Simulation summary

Crystal & Symmetry & System & Functional & Li atoms taken up per formula unit \\
\hline
SrBiVO₅ & Pbca & element: Li & the filling of voids (a learned potential's choice of filling) & 0.12 \\
Mn2Sn3O8 & P63mc & element: Li & the filling of voids (a learned potential's choice of filling) & 0.5 \\